Computed values

Within DFT-r2SCAN, the 13 O atoms (those within 4 Å of the defect) at an O vacancy (charge 0; the missing O was bonded to 2 In and 2 Zn; nearest metals In at 1.6 Å, In at 1.8 Å, Zn at 2.3 Å, Zn at 2.5 Å and Zn at 3.2 Å) in amorphous In-Ga-Zn-O (In:Ga:Zn = 3:1:1) (remark: not checked against measurements; a learned potential made the glass; includes a lasting rearrangement of the glass) is found to have a mean initial-state O 1s binding-energy shift (relative to the same atoms without the defect) of 0.16 eV.

Within DFT-r2SCAN, the 12 O atoms (those within 4 Å of the defect) at an O vacancy (charge +2; the missing O was bonded to 4 In; nearest metals In at 2.4 Å, In at 2.4 Å, In at 2.7 Å, In at 2.9 Å and Zn at 3.6 Å) in indium zinc oxide (amorphous, 2 In per 1 Zn) (remark: not checked against measurements; a learned potential made the glass; without the cell's charged background, about 0.2 eV higher per unit of positive charge) is found to have a mean initial-state O 1s binding-energy shift (relative to the same atoms without the defect) of 0.25 eV.

Within DFT-r2SCAN, the 13 non-hydroxyl O atoms (those within 4 Å of the defect) at interstitial H (charge +1; as a hydroxyl; nearest metals Zn at 2.4 Å, In at 2.6 Å, In at 2.7 Å, Zn at 2.9 Å and Zn at 3.0 Å) in amorphous In-Ga-Zn-O (In:Ga:Zn = 1:1:2) (remark: not checked against measurements; a learned potential made the glass; without the cell's charged background, about 0.2 eV higher per unit of positive charge) is found to have a mean initial-state O 1s binding-energy shift (relative to the same atoms without the defect) of 0.14 eV.

The 12 O atoms (those within 4 Å of the defect) at interstitial H (charge -1; as H on metal; nearest metals In at 1.8 Å, In at 2.0 Å, Ga at 2.4 Å, Ga at 3.3 Å and Ga at 3.6 Å) in indium gallium oxide (amorphous, 2 In per 1 Ga) was studied in DFT-r2SCAN (remark: not checked against measurements; a learned potential made the glass; usually not the lowest form at this charge; without the cell's charged background, about 0.2 eV higher per unit of positive charge), where its mean initial-state O 1s binding-energy shift (relative to the same atoms without the defect) equals -0.05 eV.

The 11 O atoms (those within 4 Å of the defect) at interstitial H (charge -1; as H on metal; nearest metals Zn at 1.6 Å, Zn at 1.8 Å, Ga at 2.5 Å, Zn at 3.1 Å and In at 3.2 Å) in amorphous In-Ga-Zn-O (In:Ga:Zn = 1:3:6) was studied in DFT-r2SCAN (remark: not checked against measurements; a learned potential made the glass; usually not the lowest form at this charge; without the cell's charged background, about 0.2 eV higher per unit of positive charge), where its mean initial-state O 1s binding-energy shift (relative to the same atoms without the defect) equals -0.02 eV.

Within DFT-r2SCAN, the 15 O atoms (those within 4 Å of the defect) at an O vacancy with one H 2.5 Å away (charge -1; as H on metal; the missing O was bonded to 4 In; the metals nearest to the vacant site are In at 1.9 Å, In at 2.0 Å, In at 2.0 Å, In at 2.4 Å and In at 3.7 Å) in amorphous In-Ga-Zn-O (In:Ga:Zn = 4:1:1) (remark: not checked against measurements; a learned potential made the glass; the structure isn't a minimum in HSE06; it may ionize in a larger cell; metals trap two of the electrons, and in HSE06 such forms are almost never as stable as charge +1; includes a lasting rearrangement of the glass; without the cell's charged background, about 0.2 eV higher per unit of positive charge) is found to have a mean initial-state O 1s binding-energy shift (relative to the same atoms without the defect) of -0.02 eV.

Within DFT-r2SCAN, the 11 non-hydroxyl O atoms (those within 4 Å of the defect) at interstitial H (charge +1; as a hydroxyl; nearest metals Zn at 2.2 Å, Zn at 2.4 Å, Zn at 2.6 Å, Zn at 2.7 Å and In at 2.8 Å) in amorphous In-Zn oxide (In:Zn = 1:5) (remark: not checked against measurements; a learned potential made the glass; without the cell's charged background, about 0.2 eV higher per unit of positive charge) is found to have a mean initial-state O 1s binding-energy shift (relative to the same atoms without the defect) of 0.03 eV.

Within DFT-r2SCAN, the 90 O atoms in amorphous In-Zn oxide (In:Zn = 1:1) (defect-free, quenched sample 5) (remark: not checked against measurements; a learned potential made the glass) is found to have a mean initial-state O 1s binding-energy shift (of the 5 bonded to 2 In and 1 Zn, relative to the mean of all) of -0.26 eV, a mean initial-state O 1s binding-energy shift (of the 27 bonded to 2 In and 2 Zn, relative to the mean of all) of 0.08 eV, a mean initial-state O 1s binding-energy shift (of the 4 bonded to 3 In, relative to the mean of all) of -0.10 eV, a mean initial-state O 1s binding-energy shift (of the 20 bonded to 3 In and 1 Zn, relative to the mean of all) of 0.06 eV, a mean initial-state O 1s binding-energy shift (of the 10 bonded to 4 In, relative to the mean of all) of 0.05 eV and a mean initial-state O 1s binding-energy shift (of the 6 bonded to 1 In and 2 Zn, relative to the mean of all) of -0.22 eV.

The 12 O atoms (those within 4 Å of the defect) at an O vacancy (charge +2; the missing O was bonded to 2 In and 1 Ga; nearest metals In at 2.3 Å, Ga at 2.3 Å, In at 2.4 Å, Ga at 3.2 Å and In at 3.4 Å) in amorphous In-Ga oxide (In:Ga = 3:1) was studied in DFT-r2SCAN (remark: not checked against measurements; a learned potential made the glass; includes a lasting rearrangement of the glass; without the cell's charged background, about 0.2 eV higher per unit of positive charge), where its mean initial-state O 1s binding-energy shift (relative to the same atoms without the defect) equals 0.26 eV.

Within DFT-r2SCAN, the 13 non-hydroxyl O atoms (those within 4 Å of the defect) at interstitial H (charge -1; as a hydroxyl; nearest metals Ga at 2.4 Å, Zn at 2.5 Å, In at 2.6 Å, Zn at 2.8 Å and Zn at 2.8 Å) in amorphous In-Ga-Zn oxide (In:Ga:Zn = 1:3:2) (remark: not checked against measurements; a learned potential made the glass; metals trap two of the electrons, and in HSE06 such forms are almost never as stable as charge +1; without the cell's charged background, about 0.2 eV higher per unit of positive charge) is found to have a mean initial-state O 1s binding-energy shift (relative to the same atoms without the defect) of 0.00 eV.

Within DFT-r2SCAN, the 14 non-hydroxyl O atoms (those within 4 Å of the defect) at interstitial H (charge +1; as a hydroxyl; nearest metals Ga at 2.4 Å, Ga at 2.5 Å, Ga at 2.8 Å, Ga at 3.0 Å and Ga at 3.1 Å) in Ga<sub>2</sub>O<sub>3</sub> in the amorphous state (remark: not checked against measurements; a learned potential made the glass; includes a lasting rearrangement of the glass; without the cell's charged background, about 0.2 eV higher per unit of positive charge) is found to have a mean initial-state O 1s binding-energy shift (relative to the same atoms without the defect) of 0.21 eV.

The 19 non-hydroxyl O atoms (those within 4 Å of the defect) at an O vacancy holding two H (charge +2; as one H on metal and a hydroxyl; the missing O was bonded to 1 In and 2 Ga; nearest metals Ga at 1.8 Å, In at 2.2 Å, Ga at 2.5 Å, Ga at 3.4 Å and Ga at 3.8 Å) in amorphous In-Ga-Zn-O (In:Ga:Zn = 2:3:1) was studied in DFT-r2SCAN (remark: not checked against measurements; a learned potential made the glass; without the cell's charged background, about 0.2 eV higher per unit of positive charge), where its mean initial-state O 1s binding-energy shift (relative to the same atoms without the defect) equals 0.17 eV.